Calculated properties

Tl2SnSeTe (space group P21/m, no. 11); mTASK; electron effective mass m*: 0.22 m_0
RbLiTeBr4Cl2 (space group C2, no. 5); r2SCAN; electron effective mass m*: 1.37 m_0
PbSrBiSbO6 (space group F-43m); LDA; electron effective mass m*: 0.33 m_0
As5P, freestanding sheet, under an in-plane biaxial strain of +3%; PBEsol (remark: doubtful: the gap is so narrow that the bands may be inverted); electron effective mass m*: 0.14 m_0
monoclinic Cu2SiS3, at 5 gigapascals; r2SCAN (remark: doubtful); electron effective mass m*: 0.50 m_0
GaAl2As3 (space group P3m1), +1.2% biaxial strain in the (0001) plane; HSE06; electron effective mass m*: 0.11 m_0
C6HF5O (space group Cc, no. 9), uniaxial [100] strain of -3%, laterally clamped; LDA; electron effective mass m*: 0.96 m_0
Rb2ZnH4 (space group I4/mmm, no. 139); HSE06; electron effective mass m*: 0.35 m_0